First-principles data

Within PBEsol+DMFT, Zr substituting for V in MgVO2 (space group I41/amd) (1 in 8) is found to have a max. long-lived d moment (PM state) of 2.888 μB and a largest equal-time local magnetic moment of any d shell of 2.966 μB.
Within vdW-DF-cx, the CoZr<sub>2</sub>Ge(001) surface (space group P2<sub>1</sub>/m) (13.7 Å thick film) (remark: doubtful: it includes the strain energy of another functional's geometry) is found to have a surface energy per unit area of 2.08 J m-2.
Within PBEsol, the (100) surface of MnPdP (space group P4/nmm) (7.3 Å film) is found to have a work function φ of 4.54 eV.
Sn<sub>2</sub>InAl<sub>2</sub>PtSr<sub>3</sub> (space group Amm2) was studied in LDA (VWN) (remark: doubtful: it includes the strain energy of another functional's geometry), where its energy of mixing ΔE<sub>mix</sub> (reference states: Sr<sub>3</sub>PtIn<sub>3</sub>Sn<sub>2</sub> and Sr<sub>3</sub>PtAl<sub>3</sub>Sn<sub>2</sub>, both in space group P-62m) equals -1.369 meV per atom.
A substitutional H impurity at the O site (H<sub>O</sub>) (next to 2 As and 1 Ru) in RuAsO<sub>4</sub> (space group I4<sub>1</sub>md) (1-in-16 replacement) was studied in OFR2 (remark: doubtful: it includes the strain energy of another functional's geometry), where its substitutional energy equals 2.62 eV.
Within OFR2, Cu<sub>2</sub>AgPd<sub>3</sub> (space group P4/mmm) is found to have a DOS near E<sub>F</sub> (about ±0.4 eV) of 1.060 states/eV per atom.
Within TM, a neutral vacant Ta site (Va<sub>Ta</sub>) (14-fold site) in V<sub>3</sub>Ta<sub>4</sub> (space group P6/mmm) (V-rich case, periodic cell with 28 atoms) (remark: doubtful: it includes the strain energy of another functional's geometry) is found to have a ΔE<sub>f</sub> of 3.55 eV.
Within r²SCAN, V substituting for Mn in TaMnCo2 (space group Fm-3m) (1 in 8) is found to have a unit cell dimension a of 5.954 Å, an average nearest-neighbor distance at the 8-coordinate dopant site of 2.584 Å and a lattice volume change on a per-atom basis of 0.220 %.
Within r²SCAN, Mg<sub>4</sub>SiGeO<sub>8</sub> (space group Pmc2<sub>1</sub>) is found to have a calculated E<sub>g</sub> of 4.83 eV.
the Pd<sub>7</sub>Pt<sub>2</sub>(10-10) surface (space group P-62m) (19.7 Å thick film) was studied in r²SCAN+SOC (remark: doubtful: it includes the strain energy of another functional's geometry), where its surface energy per unit area equals 1.61 J m-2.
Within HSE06, a substitutional Lu impurity at the Pt site (Lu<sub>Pt</sub>) in Ag<sub>3</sub>Pt (space group Pm-3m) (1-in-8 replacement) is found to have a DOS near E<sub>F</sub> (about ±0.4 eV) of 0.238 states/eV per atom.
the SnPb<sub>3</sub>O<sub>6</sub>(11-20) surface (space group R-3) (5.9 Å thick film) was studied in HSEsol, where its ionization potential equals 5.93 eV.